DFT results

DFT (r2SCAN) run on Al3 La3 Ni1 Sn2 (space group P-62m) finished: 3p-projected electron count per Al site in the occupied bands = 2.1, occupied Al 3p band center relative to the Fermi level = -2.78 eV, 5s-projected electron count per Sn site in the occupied bands = 1.3, occupied Sn 5s band center relative to the Fermi level = -7.38 eV, 5p-projected electron count per Sn site in the occupied bands = 2.7, occupied Sn 5p band center relative to the Fermi level = -2.11 eV
r2SCAN+rVV10 shifted to the HSE06 gap run on Na2BaOTe (space group P4/mmm) finished: long-wavelength refractive index = 2.08, ion-clamped dielectric constant = 4.34, refractive index at 589 nm = 2.18, long-wavelength birefringence = 0.034, birefringence (λ = 589 nm) = 0.057, direct absorption onset at α = 1 μm⁻¹ = 3.12 eV
r2SCAN+rVV10 run on C9H8N12O8 (space group P-1) finished: average QTAIM atomic volume of C = 8.2 Å3, average QTAIM atomic volume of H = 3.6 Å3, average QTAIM atomic volume of O = 15.9 Å3, average QTAIM atomic volume of N = 11.6 Å3
DFT (r2SCAN) run on Fe4 Hf5 Pt1 (space group P4/mmm) finished: E_f = -0.32 eV atom⁻¹
DFT (r2SCAN) run on Au9 Ca3 Zn2 (space group Immm) finished: ρλ along the worst axis = 17.7 ×10⁻¹⁶ Ω m²
r2SCAN+rVV10 run on I1 Po1 Sc1 (space group Pmmn) finished: hole density-of-states effective mass = 1.0 mₑ, NV (300 K) = 2.6e+19 per cm³, valence-band separation Ev1 − Ev2 = 0.41 eV
DFT (r2SCAN) run on Br1 Ca5 Sn3 (space group C2/m) finished: avg. Bader charge (Ca) = 1.37 e, avg. Bader charge (Sn) = -1.97 e, avg. Bader charge (Br) = -0.93 e
r2SCAN+U run on Ca5 Co2 O12 Sc2 (space group C2) finished: hole eff. mass (b direction) = 4.6 mₑ, hole eff. mass (3° from c) = 6.5 mₑ, hole effective mass mh* at 3° from the (100) normal = 23 mₑ
DFT (r2SCAN) run on HfTiZn (space group P4/nmm) finished: interband ε2 at 3 eV = 19, interband ε2 at 5 eV = 8.2
r2SCAN+U run on Co3 O16 P4 (space group P21/c) finished: average QTAIM atomic volume of Co = 8.1 Å3, average QTAIM atomic volume of P = 2.8 Å3, average QTAIM atomic volume of O = 16.0 Å3
r2SCAN shifted to the HSE06 gap run on ordered Ba0.5Sr0.5ZnOSe (space group P3m1) finished: refractive index perpendicular to the c axis at 589 nm = 2.36, real part of the refractive index for E ∥ c at 589 nm = 2.12
DFT (r2SCAN) run on Ca2Au3Ga (space group Pmm2) finished: first-neighbor distance r(Au–Ga) = 2.53 Å, shortest Au–Au distance = 2.77 Å, first-neighbor distance r(Ca–Au) = 3.10 Å